| Formula | Symmetry | Theory | Alloy formation enthalpy from the P42/mnm parent compounds SnO2 and TiO2 [meV per atom] |
|---|---|---|---|
| TiSnO4 | I41md | rigid-ion Morse (force field) | 10.70 |